{"formula": "carbon (C)", "sg": "Fd-3m, #227", "case": "B on C's site at the perfect 60° dislocation, Burgers vector 1/2⟨110⟩, line along ⟨110⟩, glide plane (111), core structure: glide set, with a 5/7 ring and its core atoms paired along the line, one defect per 10.1 Å of line", "xc": "DFT-r2SCAN", "remark": "this method missed its lab check in Si", "binding energy to the dislocation (positive if they attract, charge -1) [eV]": 1.38}
{"formula": "Ta", "sg": "Im-3m", "case": "Sb on Ta's site at the 1/2⟨111⟩ 71° mixed dislocation, Burgers vector 1/2⟨111⟩, line along ⟨111⟩, glide plane (110), one defect per 8.5 Å of line", "xc": "DFT-PBEsol", "remark": "the same calculation in r2SCAN missed its lab check", "binding energy to the dislocation (positive if they attract) [eV]": 0.25}